According to r2SCAN, from the optical spectrum, copper chromium selenide (Cu3Cr4Se8) in No. 44 has a Drude plasma energy ħω_p of 1.77 eV.
According to r2SCAN, from the optical spectrum, intermetallic Y12Co6Bi in No. 204 has a Drude plasma energy ħω_p of 1.17 eV.
According to r2SCAN, from the optical spectrum, lanthanum bismuth oxide (La3Bi3O11) in No. 201 has a Drude plasma energy ħω_p of 0.77 eV.
According to r2SCAN, from the optical spectrum, platinum boride (Pt5B2) in No. 12 has a Drude plasma energy ħω_p of 6.35 eV.
At the r2SCAN, from the optical spectrum level, ordered Zr0.8Ti0.2N in No. 166 shows a Drude plasma energy ħω_p of 7.32 eV.
According to r2SCAN, from the optical spectrum, platinum silicide (Pt3Si4) in No. 12 has a Drude plasma energy ħω_p of 6.34 eV.
At the r2SCAN, from the optical spectrum level, intermetallic LaGaSn in No. 63 shows a Drude plasma energy ħω_p of 4.27 eV.
According to r2SCAN, from the optical spectrum, PrPdGeSi in No. 63 has a Drude plasma energy ħω_p of 4.76 eV.
At the r2SCAN+rVV10, from the optical spectrum level, intermetallic Ti3Mo13 in No. 12 shows a Drude plasma energy ħω_p of 5.19 eV.
At the r2SCAN+rVV10, from the optical spectrum level, intermetallic Ca2TlPb5 in No. 55 shows a Drude plasma energy ħω_p of 5.49 eV.
According to r2SCAN, from the optical spectrum, intermetallic Ba3Pd2Au3 in No. 63 has a Drude plasma energy ħω_p of 2.46 eV.
According to r2SCAN, from the optical spectrum, yttrium zirconium boride (YZrB4) in No. 191 has a Drude plasma energy ħω_p of 5.24 eV.
According to r2SCAN, from the optical spectrum, niobium chromium carbide (Nb2Cr2C3) in No. 12 has a Drude plasma energy ħω_p of 2.71 eV.
At the r2SCAN, from the optical spectrum level, Ca5Si7 in Cmcm shows a Drude plasma energy ħω_p of 3.23 eV.
At the r2SCAN, from the optical spectrum level, Cr5Se6S2 in No. 12 (wavelength: 633, thickness: 10) shows a Drude plasma energy ħω_p of 1.65 eV.
At the r2SCAN+rVV10, from the optical spectrum level, La3Te2S in No. 164 shows a Drude plasma energy ħω_p of 3.75 eV.
According to r2SCAN, from the optical spectrum, nickel boride (Ni7B3) in No. 186 (wavelength: 633, thickness: 10) has a Drude plasma energy ħω_p of 3.07 eV.
At the r2SCAN, from the optical spectrum level, intermetallic Mn5Co6Al in No. 65 shows a Drude plasma energy ħω_p of 2.93 eV.
According to r2SCAN, from the optical spectrum, Fe2MnSi in Fm-3m has a Drude plasma energy ħω_p of 3.12 eV.
At the r2SCAN, from the optical spectrum level, intermetallic LiCa3In in No. 63 shows a Drude plasma energy ħω_p of 2.76 eV.
According to PBEsol, from the optical spectrum, scandium indium selenide (Sc2In2Se) in No. 166 (wavelength: 633, thickness: 10) has a Drude plasma energy ħω_p of 4.28 eV.
According to PBEsol, from the optical spectrum, Zr2CS MAX phase in P63/mmc (wavelength: 633, thickness: 10) has a Drude plasma energy ħω_p of 3.34 eV.
At the PBEsol, from the optical spectrum level, silver oxide (Ag3O) in No. 162 (wavelength: 633, thickness: 10) shows a Drude plasma energy ħω_p of 2.45 eV.
According to r2SCAN, from the optical spectrum, palladium gold telluride (Pd8AuTe2) in No. 62 (wavelength: 633, thickness: 10) has a Drude plasma energy ħω_p of 3.36 eV.
According to r2SCAN, from the optical spectrum, TiNb5 in Cmmm has a Drude plasma energy ħω_p of 6.35 eV.
At the PBEsol, from the optical spectrum level, intermetallic Li2PtIn in No. 216 (wavelength: 532, thickness: 10) shows a Drude plasma energy ħω_p of 7.10 eV.
According to r2SCAN, from the optical spectrum, Sc4GeS2 in Cmcm has a Drude plasma energy ħω_p of 2.41 eV.
At the r2SCAN, from the optical spectrum level, intermetallic ZrNi3Ga2 in No. 194 shows a Drude plasma energy ħω_p of 3.63 eV.
According to PBEsol, from the optical spectrum, hafnium tantalum carbide (HfTa3C4) in No. 65 (wavelength: 633, thickness: 10) has a Drude plasma energy ħω_p of 6.51 eV.
At the r2SCAN+rVV10, from the optical spectrum level, intermetallic Ru5Ir in No. 189 shows a Drude plasma energy ħω_p of 7.78 eV.
At the r2SCAN, from the optical spectrum level, LaMgGeSi in No. 141 shows a Drude plasma energy ħω_p of 3.08 eV.
According to r2SCAN, from the optical spectrum, zirconium tantalum nitride (ZrTa2N4) in No. 63 has a Drude plasma energy ħω_p of 3.45 eV.